Calculated properties

| Crystal | Space group | Case | Functional | Result |
|---|---|---|---|---|
| AgAuSb2 | Cmmm | - | revPBE | mean density of states in a window of roughly ±0.2 eV centred on EF 0.387 states/eV per atom; avg. Fermi velocity vF 12.42 10⁵ m/s |
| C2MoSi | P-4m2 | - | DFT-PBE | mean density of states in a window of roughly ±0.2 eV centred on EF 0.692 states/eV per atom; avg. Fermi velocity vF 3.801 10⁵ m/s; VRH shear modulus G 67.12 GPa; Young's modulus (Voigt–Reuss–Hill average) 181.5 GPa; C11 320.6 GPa; C12 107.1 GPa |
| ordered ZrTa0.5Nb0.5N2 | P-6m2 | +0.75% biaxial strain parallel to (11-20) | DFT-r2SCAN | mean density of states in a window of roughly ±0.2 eV centred on EF 0.382 states/eV per atom |
| AgCuIn | I4mm | uniaxial ε_[001] = +1%, ε⊥ = 0 | DFT-PBEsol | mean density of states in a window of roughly ±0.2 eV centred on EF 0.255 states/eV per atom; avg. Fermi velocity vF 11.74 10⁵ m/s; elastic strain energy 0.654 meV per atom; stress along the uniaxial loading direction (positive for tension) 1.334 GPa |